First-principles data

HSEsol run on InSn2Cl5 (P21/c) finished: calculated band gap = 3.28 eV
DD-r²SCANH with spin-orbit coupling run on HgBrCl (Pnma) finished: calculated band gap = 4.42 eV